Calculated properties

Na2BeGeSe4 in I-4, Al substituting for Ge, 1 in 4
functional: DFT (r2SCAN)
lattice parameter a: 6.599 Å
unit-cell parameter c: 8.811 Å
average nearest-neighbor distance at the 4-coordinate dopant site: 2.381 Å
ΔV_atom/V_atom: -0.821 %

Zr3Ir(101) surface in #121, 12.5 Å film
functional: DFT (LDA)
E_vac − EF: 3.4 eV

ordered TiMo0.5W0.5Ag3Al3 in #69
functional: PET-OMAD-S (machine-learned potential)
formation energy: 0.1 eV per atom

Cs2TiBr5I(100) surface in #107, 7.7 Å film
functional: DFT (LDA)
computed minimum vertical band gap: 1.369 eV

Mn5Si3-type Y5Si3, lanthanum substitutional on yttrium (8-fold site), 1 in 20
functional: DFT (r2SCAN)
density of states within about 0.4 eV of the Fermi energy: 0.571 states/eV per atom

Sc3Al2As3Se3 in #25
functional: WC
electron band mass: 0.69 m0

MnGaGe in P4/nmm, Cr substituting for Mn, 1 in 8
functional: DFT (PBEsol)
density of states within about 0.4 eV of the Fermi energy: 0.528 states/eV per atom
spin polarisation near the Fermi level: -31.72 %
M_tot per cell: 14.62 μB
maximum local spin moment: 1.939 μB

CoPtCu2(110) surface in #99, 5.6 Å film
functional: HISS
density of states within about 0.2 eV of the Fermi energy: 0.260 states/eV per atom
spin polarisation near the Fermi level: 5.18 %
maximum local spin moment: 2.543 μB